DFT results

1. YAl3N4 (yttrium aluminum nitride) (space group I-42m): r2SCAN meta-GGA crystallographic density D_x 3.89 g/cm^3, energy relative to the most stable decomposition products 237 meV atom⁻¹, energy of cohesion 5.73 eV per atom
2. BaZn4O5 (space group I-4): r2SCAN meta-GGA crystallographic density D_x 5.86 g/cm^3, energy relative to the most stable decomposition products 71 meV atom⁻¹, energy of cohesion 4.00 eV per atom
3. Ag3Al11O18 (space group C2/m): r2SCAN meta-GGA crystallographic density D_x 4.69 g/cm^3, energy of cohesion 5.93 eV per atom
4. HfSiF8 (space group R-3m): r2SCAN+rVV10 crystallographic density D_x 5.63 g/cm^3, energy relative to the most stable decomposition products 176 meV atom⁻¹, energy of cohesion 5.44 eV per atom
5. TiPt3Sb5 (titanium platinum antimonide) (space group P21): r2SCAN+rVV10 crystallographic density D_x 10.48 g/cm^3, energy relative to the most stable decomposition products 127 meV atom⁻¹, energy of cohesion 4.66 eV per atom
6. In2O (space group Cccm): r2SCAN meta-GGA crystallographic density D_x 6.04 g/cm^3, energy of cohesion 3.51 eV per atom, electronic DOS g(E_F) 0.06 per eV per atom; vs experiment: In2O (phase not stated): density = 6.99 g/cm³
7. Rb4AgCuAuF11 (space group P42/mmc): r2SCAN+U crystallographic density D_x 4.73 g/cm^3, energy relative to the most stable decomposition products 51 meV atom⁻¹
8. GeB2Se5 (space group C2221): r2SCAN+rVV10 crystallographic density D_x 3.52 g/cm^3, energy relative to the most stable decomposition products 106 meV atom⁻¹, energy of cohesion 3.90 eV per atom